{"compound": "substitutional Ni on Cu sites at the θ-CuAl2 (112)[1-10] symmetric tilt boundary", "system": "1.21 solute atoms per nm²", "method": "DFT (r2SCAN)", "remark": "may include another fault beside the boundary; a lower structure may exist", "minimum Ni–Al separation [angstrom]": 2.40, "minimum Ni–Cu separation [angstrom]": 2.54, "dilation normal to the GB plane relative to the clean GB [angstrom]": -0.02}